When Hf3TaRu4 (space group P4/mmm) is calculated with r²SCAN, the a is 3.210 angstrom and the cell parameter along the c axis is 12.84 angstrom.
When Br substituting for S (site 2 of 2) in Sc2S3 (space group Fddd) (1 in 24) is calculated with r²SCAN, the a is 7.444 angstrom, the lattice constant b is 10.39 angstrom, the cell parameter along the c axis is 22.14 angstrom, the ⟨d⟩ from the doped site to its 4 NNs is 2.806 angstrom and the ΔV/V (per-atom volumes) is 0.217 %.
When the (110) face of MnCu2In (space group Fm-3m) (film 6.5 angstroms in thickness) is calculated with HSE (remark: doubtful), the density of states within about 0.2 eV of the Fermi energy is 0.367 states/eV per atom.
When a neutral Al antisite on the Nb site (Al_Nb) in NbAuAl2 (space group P4/mmm) (32-site supercell) is calculated with HSE03, the density of states within about 0.4 eV of the Fermi energy is 0.341 states/eV per atom.